First-principles data

Compound	Symmetry	System	Method	Result
ZrCr5P3	P21/m, no. 11	(10-1) slab, Zr termination above 2 Cr	r2SCAN meta-GGA	sphere-integrated magnetisation of the outermost chromium atoms 3.17 Bohr magnetons
Ni(N2H5)2(SO4)2	P-1	(100) surface, ending in O (out of SO2) over H, SO (out of SO2) and O	r2SCAN+U+rVV10	sphere-integrated magnetisation of the outermost nickel atoms 1.67 Bohr magnetons
UFe2Si2	I4/mmm, no. 139	(001) slab, a half layer of U termination above Si	r2SCAN meta-GGA	sphere-integrated magnetisation of the outermost uranium atoms 2.20 Bohr magnetons
HfTi4Bi4	I4/m, no. 87	(110) slab, Bi termination above Ti	r2SCAN meta-GGA	sphere-integrated magnetisation of the outermost titanium atoms 0.91 Bohr magnetons; sphere-integrated magnetisation of the outermost hafnium atoms 0.31 Bohr magnetons
EuAuIn2	Cmcm	(001) surface, ending in In over EuAu	r2SCAN meta-GGA	sphere-integrated magnetisation of the outermost europium atoms 6.91 Bohr magnetons
η-Mn3N2	-	(001) slab, MnN termination above Mn	r2SCAN meta-GGA	sphere-integrated magnetisation of the outermost manganese atoms 3.54 Bohr magnetons
PdAuF5	P-1, no. 2	(01-1) slab, F termination above F and PdAuF	r2SCAN meta-GGA	sphere-integrated magnetisation of the outermost palladium atoms 1.26 Bohr magnetons
UTeSe	Pnma, no. 62	(100) slab, Te termination above Se	r2SCAN+rVV10	sphere-integrated magnetisation of the outermost uranium atoms 2.24 Bohr magnetons
EuHg	Pm-3m, no. 221	(111) slab, a half layer of Hg termination above Eu	r2SCAN meta-GGA	sphere-integrated magnetisation of the outermost europium atoms 6.99 Bohr magnetons
Sc2FeZnC	P4/mmm, no. 123	(110) slab, a half layer of Sc termination above FeZnC	r2SCAN meta-GGA	sphere-integrated magnetisation of the outermost iron atoms 1.99 Bohr magnetons
Rb8Fe2O7	P21/c, no. 14	(010) slab, Rb termination above Rb, O, FeO2, Rb, Rb, O, Rb, Rb, FeO2, O, Rb, Rb, Rb, Rb, O, FeO2, Rb and Rb	r2SCAN+U	sphere-integrated magnetisation of the outermost iron atoms 3.69 Bohr magnetons
Ni3Cu	Pm-3m, no. 221	(111) slab, Ni3Cu termination above Ni3Cu	r2SCAN meta-GGA	sphere-integrated magnetisation of the outermost nickel atoms 0.74 Bohr magnetons